Rb2KTcO4 (I-4) was studied in revPBE0, where its volume equals 21.6 Å³/atom.
trigonal As2MgO6 (P-31m) (uniaxial strain ∥ [11-20]: -0.8%) was studied in TPSS, where its volume equals 10.2 Å³/atom.
Within r²SCANh, monoclinic TeS2 (tellurium disulfide) (C2) is found to have a theoretical E_gap of 1.87 eV.
Within HSE06 hybrid DFT, trigonal S5SeSn2W (P3m1) is found to have a theoretical E_gap of 0.00 eV.
monoclinic Au6CoFe2Zr3 (C2/m) was studied in BEEF-vdW, where its N(E) within ~0.4 eV of EF equals 0.772 states/eV per atom.
Within r²SCAN+D3(BJ)-ATM, tetragonal AuBr4Cs5 (I4/mmm) (remark: without LO-TO splitting) is found to have an ω_max(Γ) of 94 cm-1.
Within PET-OMat-S (machine-learned potential), Ga5AlSb6 (C222) (remark: without LO-TO splitting) is found to have an ω_max(Γ) of 304 cm-1.
Within EAM (force field), Co2Cu5Ni (P2/m) is found to have a bulk elastic modulus of 130 GPa.
hexagonal BrHISc (P6_3mc) was studied in HSE06+D3, where its lowest zone-centre optic mode frequency (negative when imaginary) equals 11.80 cm-1.
cubic Ni2SnV (Fm-3m) (at the lattice parameters of NbNi2Sn) was studied in DFT-LDA, where its magnetization M equals 0.14 μB/atom.
HfNb2N (P4/nmm) (+3% biaxial strain in the (001) plane) was studied in OFR2, where its volume equals 15.3 Å³/atom.
Hf2Ir (I4/mmm) was studied in PET-MAD-S 1.6 (machine-learned potential), where its E_form equals -0.69 eV/atom.
monoclinic LiLu2O6Ta (P2_1/c) was studied in r2SCAN meta-GGA, where its volume equals 11.6 Å³/atom.
Within r2SCAN meta-GGA, tetragonal CaGaN (P4/nmm) is found to have a C33 of 223.0 GPa, a C44 of 49.04 GPa, a VRH Poisson's ratio of 0.249, a longitudinal acoustic velocity (polycrystalline average) of 5.937 km/s, a polycrystalline shear wave velocity of 3.432 km/s and a θD from elastic constants of 450.5 K.
Within DFT (PBEsol), Sc3MoSn2N2 (P3m1) (remark: without LO-TO splitting) is found to have an ω_max(Γ) of 576 cm-1.
cubic BaF6Fr2Sr (Fm-3m) (-2% (111) biaxial strain) was studied in r²SCAN+D3(BJ) (remark: doubtful: the cell may not be fully relaxed), where its theoretical E_gap equals 6.31 eV.
monoclinic Ge4HfLu (Pm) was studied in mBEEF, where its theoretical E_gap equals 0.00 eV.
tetragonal GeIr4Si (P4mm) was studied in r2SCAN meta-GGA, where its bulk resistivity × MFP, c direction equals 12.25 10⁻¹⁶ Ω m².
Within DFT (PBEsol), cubic CuMgPdSi (F-43m) (remark: without LO-TO splitting) is found to have an ω_max(Γ) of 306 cm-1.
Within r2SCAN meta-GGA, SnSi3 (P3m1) (remark: without LO-TO splitting) is found to have an ω_max(Γ) of 476 cm-1.
Within DFT (PBEsol), tetragonal F4MgNaTl (I4mm) is found to have a volume of 14.9 Å³/atom.
tetragonal AsBaNi2Sb (I4mm) was studied in HSE06 hybrid DFT, where its N(E) within ~0.2 eV of EF equals 0.467 states/eV per atom.
Within DFT (PBEsol), Ca6MgCd3Ga2 (I4mm) is found to have an E_form of -0.34 eV/atom.
Within DFT (PBEsol), monoclinic Ta2O5 (tantalum pentoxide) (C2/m) (-2% (100) biaxial strain) is found to have a lowest zone-centre optic mode frequency (negative when imaginary) of 54.62 cm-1, a mean electronic dielectric constant ε∞ of 3.808 and a mean long-wavelength refractive index of 1.951. Experimentally, unstrained Ta2O5 (phase not stated) has an electronic permittivity of 4.8 and a refractive index of 2.27 (at 488 nm).